Relaxed structures from a DFT study of the aqueous oxidation of the Si-Si bond of SiH2(SiH3)-SiH3 (a cluster model of silicon) by HO2⁻; 2 further explicit waters, multistep oxidation

They can include metastable forms and fragments. Learned potentials proposed many of the starting structures.

The reactants' complex (13 H, 4 O and 3 Si atoms, charge -1, singlet), relaxed in B3LYP-D4 in a continuum of water:
20
pbc="F F F"
Si 1.485 -1.909 0.199
Si 1.561 0.216 -0.778
Si 1.147 1.876 0.815
O -1.057 -0.079 0.106
O -1.6 -0.376 1.432
O -2.5 1.912 -0.753
O -2.151 -1.876 -1.437
H 2.834 -2.545 0.231
H 0.592 -2.831 -0.552
H 1.012 -1.836 1.606
H 2.926 0.43 -1.361
H 0.624 0.322 -1.926
H 0.628 1.292 2.081
H 2.393 2.614 1.179
H 0.175 2.89 0.328
H -0.869 -0.117 2.02
H -1.92 1.154 -0.404
H -1.998 2.715 -0.556
H -1.705 -1.2 -0.827
H -1.576 -2.654 -1.404

The products' complex (13 H, 4 O and 3 Si atoms, charge -1, singlet), relaxed in B3LYP-D4 in a continuum of water:
20
pbc="F F F"
Si -1.222 1.977 1.416
Si -1.98 -0.252 1.46
Si 0.796 0.691 -1.979
O 0.564 -0.589 -1.022
O -1.71 -1.037 0.038
O 1.886 -0.747 1.284
O 1.346 -3.02 -1.757
H 0.243 2.05 1.162
H -1.493 2.631 2.727
H -1.911 2.764 0.358
H -3.447 -0.271 1.709
H -1.333 -0.948 2.611
H 1.1 0.303 -3.391
H 1.935 1.546 -1.524
H -0.404 1.582 -2.032
H -0.802 -0.87 -0.413
H 1.783 0.114 1.713
H 1.396 -0.656 0.417
H 2.183 -3.17 -1.294
H 1.069 -2.097 -1.486

An intermediate (13 H, 4 O and 3 Si atoms, charge -1, singlet), relaxed in B3LYP-D4 in a continuum of water:
20
pbc="F F F"
Si 1.629 -0.517 -2.33
Si 0.306 1.311 -1.686
Si -1.606 0.446 -0.576
O -1.655 0.904 2.184
O -0.816 1.148 1.006
O 1.474 -0.049 1.805
O -0.495 -1.49 3.064
H 0.803 -1.58 -2.968
H 2.276 -1.123 -1.13
H 2.717 -0.166 -3.285
H -0.135 1.993 -2.94
H 1.221 2.266 -0.989
H -2.842 1.257 -0.332
H -2.095 -0.075 -1.974
H -1.6 -0.927 0.028
H -1.339 0.023 2.502
H 1.906 -0.473 1.048
H 0.695 0.443 1.423
H 0.331 -1.156 2.636
H -0.775 -2.238 2.514

An intermediate (13 H, 4 O and 3 Si atoms, charge -1, singlet), relaxed in B3LYP-D4 in a continuum of water:
20
pbc="F F F"
Si -0.82 -1.257 1.528
Si 1.212 -1.077 0.367
Si 2.529 0.859 0.67
O 0.505 -0.229 -1.179
O -0.399 -1.112 -1.921
O -0.889 2.018 -0.664
O -2.781 0.349 -1.741
H -1.067 -2.668 1.956
H -0.722 -0.468 2.794
H -2.073 -0.804 0.855
H 1.645 -2.24 -0.472
H 1.922 -1.656 1.661
H 2.376 2.025 -0.25
H 3.976 0.489 0.627
H 2.283 1.377 2.049
H -0.294 1.241 -0.857
H -2.258 1.084 -1.338
H -0.571 2.731 -1.236
H -3.303 -0.01 -1.007
H -1.27 -0.652 -1.843
